| compound | case | theory | remark | result |
|---|---|---|---|---|
| gas-phase ion-pair formation e⁻ + Hf(OMe)3(SMe) → Hf(OMe)3⁺ + SMe⁻ + e⁻ | - | PBE0-D3(BJ)//ωB97X-D3(BJ) | not checked against measurements | thermochemical threshold energy at 0 K 8.06 eV |
| anatase TiO2 with 1 Sn for Ti in 8 formula units | (001) film at -2% biaxial strain, space group P-42m | r2SCAN+rVV10 | not checked against measurements; its symmetry isn't settled | strain energy relative to the stress-free cell 25.4 meV per formula unit; mean in-plane stress (positive if tensile) -5.8 GPa |